formula, symmetry, method, remark, result
La2Ru3, Cmce, r2SCAN, "metallic, and in good metals electrons carry most of the heat", bulk-to-shear modulus ratio 3.79; v_l 3.95 km/s; transverse acoustic velocity 1.75 km/s; mean acoustic wave velocity 1.97 km/s; Θ_D 210 K; minimum phonon thermal conductivity 0.53 W/mK
ZrPd9Cu2, P4/mmm, r2SCAN, -, Im ε_inter at ħω = 3 eV 13; Im ε_inter at ħω = 5 eV 7.2
Sc2Pt4AlGe, Amm2, r2SCAN, -, average interband dielectric loss factor ε″ over the 800–2500 nm band 18
CdP₄O₁₁, "P1̄, #2", r²SCAN shifted to the HSE06 gap, -, RI (long-wavelength limit) 1.58; optical dielectric constant 2.49; n at 589 nm 1.59; birefringence Δn at long wavelengths 0.019; Δn at 589 nm 0.020; constringence 77
needle-like SrHfSe3, Pnma, r²SCAN+rVV10, -, ⟨V_Bader⟩(Sr) 19.0 Å3; ⟨V_Bader⟩(Hf) 13.2 Å3; ⟨V_Bader⟩(Se) 32.7 Å3
ThAg₂Rb₂S₄, "C2/m, #12", r²SCAN+SOC, -, SOC-corrected r2SCAN band gap 1.88 eV
InPt₄Ti, "Cmcm, #63", r2SCAN, -, volume 16.9 Å³ per atom
ThInNaBr₆, "P3̄1c, #163", r²SCAN+rVV10, -, ΔE_f -1.62 eV per atom